First-principles data

- clean (100) surface of tungsten, one impact of a neutral 8 eV He atom, incident along the normal, on a line that passes 1.36 Å from W at the top and 1.23 Å from W 1.5 Å below the top, slab at 0 K: r2SCAN molecular dynamics (remark: one trajectory, not a mean) greatest depth of the He (below the host's highest atom, negative above it) 0.34 Å, closest approach of the projectile to any W atom 1.42 Å, greatest recoil energy of any of the slab's W atoms 0.40 eV